* tetragonal BaCr2As2 (space group I4/mmm, No. 139), (101) face, 11.8 Å film: PET-OMat-S (machine-learned potential) (remark: not the ground state) surface energy 0.88 J/m2
* monoclinic GeSi2N4 (space group P2_1/m, No. 11), (001) face, 13.6 Å film: PET-MAD-S 1.6 (machine-learned potential) surface energy 2.45 J/m2
* hexagonal AgCuAl2O4 (space group P-6m2, No. 187), (11-20) face, 7.3 Å film: PBE surface energy 1.21 J/m2
* hexagonal ordered Ta0.5Nb0.5C (space group P-6m2, No. 187), (11-20) face, 9.1 Å film: RPBE (remark: doubtful: it includes the strain energy of another functional's geometry) surface energy 2.45 J/m2
* rhombohedral perovskite lanthanum aluminate, (11-20) face, 10.7 Å film: PBEsol surface energy 1.42 J/m2
* trigonal Y3C2Br (space group P-3m1, No. 164), (11-20) face, 3.6 Å film: LDA surface energy 1.32 J/m2
* baddeleyite (zirconia), (010) face, 5.2 Å film: rigid-ion Morse (force field) surface energy 3.77 J/m2 [experiment: ZrO2 (monoclinic, P21/c): mean surface energy = 1.9 J/m² (surface enthalpy, derived from experimental data)]
* hexagonal Hf3Sb (space group P6_3/mmc, No. 194), (0001) face, 5.2 Å film: PET-OMAD-S (machine-learned potential) surface energy 1.34 J/m2
* Cd5SeTe4 (space group R3m), (11-20) surface, 4.5 Å film: PBEsol surface energy 0.23 J/m2
* LiI (space group Fm-3m), (001) surface, 8.9 Å film: LAK (remark: doubtful: it includes the strain energy of another functional's geometry) surface energy 0.10 J/m2
* KLiNb2Se4 (space group P-3m1), (11-20) surface, 5.3 Å film: PET-OMat-S (machine-learned potential) surface energy 0.74 J/m2
* TiVSi4 (space group F222), (110) surface, 8.1 Å film: AM05 (remark: doubtful: it includes the strain energy of another functional's geometry) surface energy 2.76 J/m2
* Cd3S2Se (space group P3m1), (11-20) surface, 4.3 Å film: PBE surface energy 0.25 J/m2
* trigonal Nb2CoCuSn2 (space group P3m1, No. 156), (11-20) face, 4.3 Å film: r2SCAN (remark: doubtful: it includes the strain energy of another functional's geometry) surface energy 1.31 J/m2
* MoN (space group P63/mmc), (11-20) surface, 4.3 Å film: vdW-DF-cx (remark: doubtful: it includes the strain energy of another functional's geometry) surface energy 3.00 J/m2
* Ga4AlAs5 (space group I-4), (100) surface, 13.5 Å film: PET-OMat-S (machine-learned potential) surface energy 0.86 J/m2
* MgZnO2 (space group Cmmm), (100) surface, 11.8 Å film: r2SCAN surface energy 3.19 J/m2
* WIrO4 (space group Cmmm), (010) surface, 13.3 Å film: PBE (remark: doubtful: it includes the strain energy of another functional's geometry) surface energy 0.97 J/m2
* trigonal ordered Ga0.5Al0.5P (space group P3m1, No. 156), (11-20) face, 7.7 Å film: CHGNet 0.3.0 (machine-learned potential) surface energy 0.44 J/m2
* orthorhombic PbSiO4 (space group Pmn2_1, No. 31), (100) face, 4.5 Å film: PBE (remark: doubtful: it includes the strain energy of another functional's geometry) surface energy 0.77 J/m2
* orthorhombic HfTaNbC3 (space group Imm2, No. 44), (010) face, 11.2 Å film: WC (remark: doubtful: it includes the strain energy of another functional's geometry) surface energy 1.93 J/m2
* rock-salt magnesium selenide (space group Fm-3m, No. 225), (001) face, 10.9 Å film: PBE (remark: doubtful: it includes the strain energy of another functional's geometry) surface energy 0.36 J/m2
* rhombohedral TiOF (titanium(III) oxyfluoride) (space group R-3m, No. 166), (0001) face, 5.8 Å film: PBEsol surface energy 0.24 J/m2
* orthorhombic CoNiCu (space group Imm2, No. 44), (010) face, 3.5 Å film: PBEsol surface energy 2.37 J/m2